Calculated properties

* dissociation of adsorbed CNH into CN* and H* on Al-terminated RuAl(100): r2SCAN+rVV10//rev-vdW-DF2 (remark: the same calculation in rev-vdW-DF2 missed its lab check; a much lower path may exist) forward barrier E_a,fwd, referenced to the adsorbed reactant 1.36 eV
* surface reaction CH2CHCHC_ads → CHCHCHC_ads + H_ads on single-crystal Ru(0001): optB88-vdW//rev-vdW-DF2 (remark: the same calculation in rev-vdW-DF2 missed its lab check) forward barrier E_a,fwd, referenced to the adsorbed reactant 0.43 eV
* the reaction CH* → C* + H* on Cu(111): RPBE//rev-vdW-DF2 forward barrier E_a,fwd, referenced to the adsorbed reactant 1.99 eV
* the reaction CH2CH(CH2)O* → CH2CHO* + CH2* on Mo(110): optB88-vdW//rev-vdW-DF2 (remark: the same calculation in rev-vdW-DF2 missed its lab check) forward barrier E_a,fwd, referenced to the adsorbed reactant 0.50 eV
* elementary step SiH3* → SiH2* + H* on the Ru/Si-terminated (110) surface of RuSi in the CsCl structure type: RPBE//rev-vdW-DF2 forward barrier E_a,fwd, referenced to the adsorbed reactant 0.67 eV
* surface reaction CH3CHOH_ads → CH2CHOH_ads + H_ads on single-crystal W(110): RPBE//rev-vdW-DF2 forward barrier E_a,fwd, referenced to the adsorbed reactant 0.49 eV
* splitting of SiBr2CH3* into CH3* and SiBr2* on the Mo3Si(110) surface with silicon as the outermost layer: optB88-vdW//rev-vdW-DF2 (remark: the same calculation in rev-vdW-DF2 missed its lab check) forward barrier E_a,fwd, referenced to the adsorbed reactant 1.32 eV
* SiH3N(C(CH3)(NCH(CH3)2))(CH(CH3)2)* → SiH2N(C(CH3)(NCH(CH3)2))(CH(CH3)2)* + H* on Si-terminated NiSi2(111): optB88-vdW//rev-vdW-DF2 (remark: the same calculation in rev-vdW-DF2 missed its lab check) forward barrier E_a,fwd, referenced to the adsorbed reactant 0.84 eV, apparent activation energy relative to the gas-phase reactant -0.01 eV
* the reaction SiI2N(C(CH3)(NCH(CH3)2))(CH(CH3)2)* → iPr-amd* + SiI2* on Ni/Si-terminated NiSi(111), iPr-amd: N,N'-diisopropylacetamidinate: optB88-vdW//rev-vdW-DF2 (remark: the same calculation in rev-vdW-DF2 missed its lab check; close to its periodic image, so may depend on the cell's size; further bonds break past the saddle) forward barrier E_a,fwd, referenced to the adsorbed reactant 0.85 eV
* CO2(ads) → CO(ads) + O(ads) on Rh(111) at an O precoverage of 6.0 nm⁻², surface cell area 1.01 nm²: rev-vdW-DF2 (remark: this method missed its lab check on clean surfaces' barriers; the barrier may be too high, as the path starts above the reactants' lowest state) forward barrier E_a,fwd, referenced to the adsorbed reactant 1.33 eV, reverse barrier height, E_b,rev, from products at infinite separation on the surface 1.41 eV, apparent activation energy relative to the gas-phase reactant 1.04 eV, ΔΔE_TS (covered − clean, each vs. gas phase) 0.73 eV
* surface decomposition of CHCHCH* to CHCHC* + H* on the Si termination of TiSi2(111) in the C54 phase: RPBE//rev-vdW-DF2 forward barrier E_a,fwd, referenced to the adsorbed reactant 1.60 eV
* dissociation of adsorbed Ta(HI)NI2 to adsorbed TaNI2 and HI on N-terminated ε-TaN(10-11): r2SCAN+rVV10//rev-vdW-DF2 (remark: the same calculation in rev-vdW-DF2 missed its lab check; the saddle is mainly another motion than the bond's breaking; further bonds break past the saddle) forward barrier E_a,fwd, referenced to the adsorbed reactant 0.35 eV